First-principles data

When the reaction SiSiSi* → Si2* + Si* on Ir(211) is calculated with RPBE//rev-vdW-DF2 (remark: an adsorbate's atoms are at most weakly bonded to each other; the barrier may be too low, as DFT didn't follow the whole path), the forward barrier E_a,fwd, referenced to the adsorbed reactant is 0.56 eV.
When gaseous InMe(iPr) (name: isopropyl(methyl)indium) is calculated with CCSD(T)//ωB97X-D3(BJ) (remark: not checked against measurements), the IE_v is 6.58 eV, the adiabatic ionization energy (AIE) is 5.72 eV, the EA_v is 0.97 eV, the adiabatic electron affinity (AEA) is 1.36 eV and the VDE (anion) is 1.55 eV.